First-principles data

gaseous MoClBr⁻, sextet, anion of: bromochloromolybdenum
functional: ωB97X-D3(BJ)
q$_{Hirshfeld}$(Mo): 0.01 e
q$_{Hirshfeld}$(Cl): -0.50 e
q$_{Hirshfeld}$(Br): -0.51 e
spin population (Hirshfeld) of the molybdenum atom: 4.70
spin population (Hirshfeld) of the chlorine atom: 0.15
spin population (Hirshfeld) of the bromine atom: 0.16

gaseous MoCl5(SMe2)⁺, singlet, cation of: pentachloro(dimethyl sulfide)molybdenum
functional: ωB97X-D3(BJ)
remark: a ground state's spin is unsure
q$_{Hirshfeld}$(Mo): 0.72 e
Hirshfeld q$_{min}$(Cl): -0.05 e
most positive Hirshfeld charge on a single Cl atom: 0.04 e
Hirshfeld charge on the dimethyl sulfide ligand: 0.38 e

gaseous Mo(NtBu)Cl2, name: (tert-butylimido)dichloromolybdenum
functional: ωB97X-D3(BJ)
q$_{Hirshfeld}$(Mo): 0.60 e
NtBu Hirshfeld charge: -0.06 e
Hirshfeld net atomic charge on each chlorine: -0.27 e
spin population (Hirshfeld) of the molybdenum atom: 1.92
NtBu spin population (Hirshfeld): -0.11
Hirshfeld spin population on each Cl atom: 0.09

gaseous MoCp2Cl⁺, singlet, cation of: chlorobis(cyclopentadienyl)molybdenum
functional: ωB97X-D3(BJ)
remark: a ground state's spin is unsure
q$_{Hirshfeld}$(Mo): 0.55 e
Hirshfeld (stockholder) charge per cyclopentadienyl fragment: 0.30 e
q$_{Hirshfeld}$(Cl): -0.14 e

gaseous Mo(C6H6)(CO)3⁻, doublet, anion of: (benzene)tricarbonylmolybdenum
functional: ωB97X-D3(BJ)
q$_{Hirshfeld}$(Mo): 0.28 e
Hirshfeld charge on the benzene ligand: -0.45 e
algebraically smallest Hirshfeld charge of an individual carbon monoxide ligand: -0.28 e
most positive Hirshfeld charge on a single CO ligand: -0.26 e
spin population (Hirshfeld) of the molybdenum atom: 0.07
Hirshfeld spin population on the benzene ligand: 0.87

gaseous Mo(PhEt)(CO)3⁺, doublet, cation of: tricarbonyl(ethylbenzene)molybdenum
functional: ωB97X-D3(BJ)
q$_{Hirshfeld}$(Mo): 0.36 e
Hirshfeld charge on the ethylbenzene ligand: 0.54 e
algebraically smallest Hirshfeld charge of an individual carbon monoxide ligand: 0.03 e
most positive Hirshfeld charge on a single CO ligand: 0.04 e
spin population (Hirshfeld) of the molybdenum atom: 0.64
Hirshfeld spin population on the ethylbenzene ligand: 0.12

gaseous MoCl5(OMe2)⁻, triplet, anion of: pentachloro(dimethyl ether)molybdenum
functional: ωB97X-D3(BJ)
q$_{Hirshfeld}$(Mo): 0.53 e
Hirshfeld q$_{min}$(Cl): -0.36 e
most positive Hirshfeld charge on a single Cl atom: -0.24 e
Hirshfeld charge on the dimethyl ether ligand: 0.04 e
spin population (Hirshfeld) of the molybdenum atom: 1.64
lowest integrated spin density on a single Cl atom (Hirshfeld partitioning): 0.04

gaseous Mo(C6H6)(CO)⁻, doublet, anion of: (benzene)(carbonyl)molybdenum
functional: ωB97X-D3(BJ)
q$_{Hirshfeld}$(Mo): 0.25 e
Hirshfeld charge on the benzene ligand: -0.78 e
Hirshfeld partial charge on the carbonyl (CO) ligand: -0.47 e
spin population (Hirshfeld) of the molybdenum atom: 0.52
Hirshfeld spin population on the benzene ligand: 0.06
Hirshfeld spin density on the CO ligand: 0.42